MgTe2Zn in Pmn2_1 / DD-RSH-CAM / calculated smallest direct gap 2.886 eV